Computed values

Within r²SCAN+U, Tl$_{2}$MnO$_{3}$ (P2$_{1}$/m) is found to have a net magnetic moment of 0.00 μB per atom.